Simulation summary

Formula, Symmetry, System, Theory, Result
monoclinic Na2HfCl6, C2/m, -, HSE06, computed Eg^dir 1.55 eV
Th7Co3, P63mc, "(10-10) surface, no spin", r²SCAN+rVV10, surface energy 1.40 J/m2